With r2SCAN, we obtain for an In atom (bonded to 5 O at 2.05 to 2.30 Å) in amorphous InGaZnO4 (defect-free, quenched sample 4) (remark: such values missed their lab check, which had only other elements; a learned potential made the glass; the sign means little, as η is near 1) a ¹¹⁵In NMR quadrupolar coupling parameter C_Q of 241 MHz and a η$_Q$ of 0.90.